Measurements on ZnSnO3 (R3c) find a band gap of 3.4 eV. DD-RSH-CAM predicts that LiNbO3-type zinc metastannate (R3c) has a calculated largest energy gap near the Fermi level of 4.189 eV and a calculated HOMO-LUMO gap of 4.189 eV. HSE06 hybrid DFT gives the Ge₉C(112̄0) surface (R3m) (7.8 Å film) a calculated band-gap energy of 0.2 eV. BEEF-vdW gives Al₃GaIn₃N₇ (Cm) (remark: doubtful: it includes the strain energy of another functional's geometry) an excess enthalpy over a mechanical mixture of Imm2 In₄Al₃N₇ and Imm2 Ga₄Al₃N₇ of 17.91 meV per atom. mBEEF gives the OsCeSi₃(100) surface (I4mm) (6.2 Å film) an average DOS within approximately ±0.2 eV of the Fermi level of 1.152 states/eV per atom. r2SCAN meta-GGA gives Hg₂Ba₃P₄ (C2/m) a calculated band-gap energy of 0.0 eV. DFT (PBEsol) predicts that Bi₇La₃ (Cmmm) has an atomic volume of 31 Å³/atom. DFT (PBEsol) predicts that a F-on-B substitution in hexagonal magnesium diboride (1 in 48) has a substitution energy of -1.2 eV. PET-MAD-S 1.6 (machine-learned potential) gives Pt₆Y₂Si (C2/m) a formation energy of -1.1 eV atom⁻¹. HSE06 hybrid DFT predicts that Hf₃Si₂ (P4/mbm) has an average DOS within approximately ±0.2 eV of the Fermi level of 0.486 states/eV per atom. BEEF-vdW predicts that the SnIr₂U₂(100) surface (P4/mbm) (7.6 Å film) has a work function φ of 3.5 eV. HSE12 gives the Y₂Se₂Te(100) surface (Immm) (8.4 Å film) a calculated band-gap energy of 2.1 eV. r2SCAN meta-GGA predicts that a Nb-on-Sn substitution in SnBePAs (I2₁2₁2₁) (1 in 8) has a substitution energy of 0.9 eV. DFT (PBEsol) gives a Zn-on-Ir substitution in IrO₂ (iridium oxide) (Pa3̄) (1 in 16) a substitution energy of -1.0 eV. DFT (PBEsol) predicts that a neutral Ti vacancy (11-fold site) in Ti₅Ge₃ (Fmmm) (32-atom cell, Ti-rich) has a defect formation enthalpy ΔHf of 2.7 eV. HSE06 hybrid DFT gives Cu₂Pd (I4/mmm) an average DOS within approximately ±0.4 eV of the Fermi level of 0.174 states/eV per atom. HSE12+SOC gives the (010) surface of CsPdBr3 (C2/m) (21.4 Å film) a valence band maximum below the vacuum level of 7.4 eV. r²SCAN+SOC gives a Zn-on-Pt substitution (next to 4 Ag and 8 Pt) in AgPt₆Zr (P4/mmm) (8.33% Zn) an average DOS within approximately ±0.4 eV of the Fermi level of 0.619 states/eV per atom. EV93 gives In6AsSb5 (Amm2) an average DOS within approximately ±0.4 eV of the Fermi level of 0.336 states/eV per atom. r²SCAN+rVV10 predicts that Heusler SnNi₂Nb has an average DOS within approximately ±0.4 eV of the Fermi level of 0.608 states/eV per atom. MGGAC gives the (101) surface of Nb5Cr4Fe (P4/mmm) (12.0 Å film) an average DOS within approximately ±0.2 eV of the Fermi level of 0.824 states/eV per atom, a spin polarization near EF of -25.31 % and a max. atomic spin moment ms of 3.614 μ_B. r2SCAN meta-GGA predicts that Co₃Fe₂Ge (P3̄m1) has a total magnetic moment per atom of 1.8 Bohr magnetons per atom. HSE06 hybrid DFT predicts that a Br-on-I substitution in Ag₂BeI₄ (I4̄2m) (12.5% Br) has a calculated largest energy gap near the Fermi level of 3.532 eV and a calculated HOMO-LUMO gap of 3.532 eV. r2SCAN meta-GGA gives the ZnCu₂SiS₃Se(010) surface (Cm) (14.8 Å film) a γ_surf of 0.6 J m⁻². HSE12s gives Rh₂NiFe₇Ta₂ (Cmm2) (close pair) (remark: doubtful: it includes the strain energy of another functional's geometry) a pair interaction energy (negative = attractive) of -0.017 eV.